Simulation summary

DFT (PBEsol) run on SrAl2Se4 in No. 66, Ge-on-Al substitution, 1 out of 16 finished: net spin moment of the cell = 1 μB, largest spin moment on one atom = 0.161 μB
optB88-vdW run on stillwellite-type strontium borophosphate, neutral H at an interstitial site, 24 atoms per supercell finished: net spin moment of the cell = 1 μB